According to r2SCAN, Pt$_2$YGe$_3$ in C2/m has a volume of 18.3 Å³ per atom.
At the r2SCAN+rVV10 level, Ac2NTeF in I-4m2, no. 119 shows an electron mass (in the ab plane) of 0.35 m_e and an electron mass (along c) of 1.9 m_e.
At the r2SCAN level, PdBaAsO$_6$ in P312 shows a log moment slope with log volume of 0.10 and a hydrostatic bulk modulus of 102 GPa.
According to r2SCAN+rVV10, C$_{19}$H$_{10}$AuClF$_4$NPS in P$\bar{1}$ has a mean Bader charge (Cl) of -0.55 e and a mean Bader charge (F) of -0.67 e.
At the r2SCAN level, IrRu$_5$Tc$_2$ in Amm2 shows a mean Bader charge (Tc) of 0.45 e, a mean Bader charge (Ru) of -0.06 e and a mean Bader charge (Ir) of -0.57 e.
At the r2SCAN level, ZrSrP$_2$ in R3m shows a colour CIELAB (L*) of 63, a colour CIELAB (a*) of 12, a colour CIELAB (b*) of 7 and a colour CIELAB (C*) of 14.
According to r2SCAN shifted to the HSE06 gap, Bi$_2$Ba$_3$O$_6$ in I4/mmm has a computed onset above band gap of 0.61 eV, an onset of direct absorption at 10 per μm of 2.91 eV, a direct absorption at 589 nm of 4.3 per μm and an efficiency of an ideal solar cell 0.5 μm thick by direct absorption of 16.2 %.
According to r2SCAN+rVV10, Hf$_2$PbNa$_2$Te$_6$ in C2/m has a field gradient Vzz (Hf) of -3.67 ×10²¹ V/m², a field gradient's asymmetry (Hf) of 0.30, a quadrupole coupling size (Hf) of 299 MHz and a highest NQR line (Hf) of 63.5 MHz.